Calculated properties

MnLi2F4 [P1]
functional: r²SCAN
volume: 11 Å³ per atom

PtPdI4 [P-1]
functional: optB86b-vdW
energy above competing phases: 59 meV/atom

V2Ta3Si3C [P63/mcm]
functional: GGA-PBE
density: 10.10 g/cm³
energy above competing phases: -62 meV/atom
cohesive energy: 6.95 eV/atom
states at Fermi level: 0.55 per eV per atom

CdCaO2 [Pmmn]
functional: HSE
energy of formation: -2.0 eV per atom